Computed values

## Au5AgTi4 (space group Cmmm)
DFT (r2SCAN) results
remark: doubtful: the cell and its end members may not have kept one structure
mixing energy relative to Ti2Au3 and Ti2Ag3 in the I4/mmm structure: 18.38 meV atom⁻¹